DFT results

r2SCAN+rVV10 gives C14H10MnN6Ni (space group C2/m) a largest local spin moment inside an integration sphere of 4.16 μ_B.